PET-MAD-S 1.6 (machine-learned potential) run on NaFeS3 (sodium iron sulfide) (R-3), -2% isotropic strain within the (0001) plane (remark: doubtful: it relaxed to a cell whose proportions differ from the given one's by over 8%) finished: E_strained − E_unstrained = 2.737 meV per atom, ⟨σ∥⟩ (tension positive) = -1.198 GPa
PET-OMat-S (machine-learned potential) run on Al2B4N3P3 (C222), +3% [100] uniaxial strain, lateral dimensions fixed finished: E_strained − E_unstrained = 10.83 meV per atom, longitudinal stress in uniaxial tension (+) or compression (−) = 11.03 GPa
r2SCAN meta-GGA run on SC16 GaAs (Pa-3), +3% [001] uniaxial strain, lateral dimensions fixed finished: E_strained − E_unstrained = 7.585 meV per atom, longitudinal stress in uniaxial tension (+) or compression (−) = 3.788 GPa
r2SCAN meta-GGA run on LiCaRuGa3 (R3m), +1.5% biaxial strain in the (0001) plane (remark: doubtful: two programs disagree under PBEsol) finished: E_strained − E_unstrained = 3.502 meV per atom
WC run on GeSi3 (P-4m2), -1.5% isotropic strain within the (001) plane finished: E_strained − E_unstrained = 4.854 meV per atom, ⟨σ∥⟩ (tension positive) = -2.524 GPa
DFT (PBEsol) run on 2H-AlP, +1.6% biaxial strain in (0001), no Poisson relaxation finished: E_strained − E_unstrained = 6.692 meV per atom, ⟨σ∥⟩ (tension positive) = 3.194 GPa
r2SCAN meta-GGA run on Cs2KNaOI2 (Immm), -1.2% biaxial strain in the (001) plane finished: E_strained − E_unstrained = 1.525 meV per atom, ⟨σ∥⟩ (tension positive) = -0.551 GPa
r2SCAN meta-GGA run on α-PbO2-type GeO2 (Pbcn), -1.5% isotropic strain within the (001) plane finished: E_strained − E_unstrained = 6.426 meV per atom, ⟨σ∥⟩ (tension positive) = -7.728 GPa
TM run on MgZnS2 (magnesium zinc sulfide) (R3m), -4.5% isotropic strain within the (0001) plane finished: E_strained − E_unstrained = 35.17 meV per atom, ⟨σ∥⟩ (tension positive) = -6.149 GPa
DFT (PBEsol) run on KInS (P21/m), +3% biaxial strain in the (001) plane, other dimensions held finished: E_strained − E_unstrained = 5.248 meV per atom, ⟨σ∥⟩ (tension positive) = 0.903 GPa
r2SCAN meta-GGA run on LaBN2 (R-3m), -0.75% isotropic strain within the (10-10) plane finished: E_strained − E_unstrained = 1.300 meV per atom, ⟨σ∥⟩ (tension positive) = -1.468 GPa
EAM (force field) run on CoNi2 (I4/mmm), +1% biaxial strain in the (001) plane, other dimensions held finished: E_strained − E_unstrained = 2.582 meV per atom, ⟨σ∥⟩ (tension positive) = 3.491 GPa